DFT results

ωB97M-V//r2SCAN+rVV10 predicts that octafluorocyclobutane adsorbed on aminated monoclinic HfO2(001), with 3.8 bridging NH2 and 3.8 bridging OH per nm² (coverage 0.95 per nm², intact) (remark: not checked against measurements; the surface is metastable, as it has a lower form) has an adsorption energy (negative if bound) of -0.51 eV.
r2SCAN+rVV10 gives a gain peak (mostly the bend of OH bonded to Hf and Si) in the infrared difference spectrum (after less before, reacting groups only, field normal to the surface, 20 cm-1 line width) of the step O-HfCl3* + H2 → O-HfHCl2* + HCl (earlier: HfCl4 binds at O-H and loses Cl as HCl) on α-cristobalite SiO2(101) with 4.9 single silanols per nm² (1.6 nm² cell) (remark: not checked against measurements; the product may have lower forms) an infrared intensity gained (per cell, as that of one line of the same height) of 140 km/mol.